DFT results

La₂Hf₂O₇ (Cmc2₁, No. 36) by r²SCAN => crystal density 7.75 g/cm3, energy above the lowest-energy combination of other phases 64 meV atom⁻¹, atomization energy per atom 7.48 eV/atom [experimental value: La2Hf2O7 (pyrochlore, Fd-3m): density 7.84 g/cm³]
KNa₂ScI₆ (R3, No. 146) by r2SCAN+rVV10 => crystal density 3.83 g/cm3, energy above the lowest-energy combination of other phases 40 meV atom⁻¹, atomization energy per atom 3.07 eV/atom
NbCoAs (Pnma, No. 62) by r²SCAN => crystal density 9.01 g/cm3, energy above the lowest-energy combination of other phases 32 meV atom⁻¹, atomization energy per atom 5.17 eV/atom, Fermi-level density of states 0.40 per eV per atom
Ba₃Sc₂F₁₂ (P4/mbm, No. 127) by r²SCAN => crystal density 4.83 g/cm3, energy above the lowest-energy combination of other phases -47 meV atom⁻¹, atomization energy per atom 5.73 eV/atom